Simulation summary

Within r²SCAN+rVV10, the etch step CCl4(g) → CCl3 (on 2 Ga) + Cl (on 1 Ga), where the CCl3 is held only through its Cl, with no bond from its C to the surface (CCl4 breaking its C-Cl bond) on clean (10-10) facet of GaN (supercell cross-section 0.99 nm²) (remark: a structure isn't fully relaxed) is found to have a scissile Cl–C bond length in the transition structure of 2.61 Å.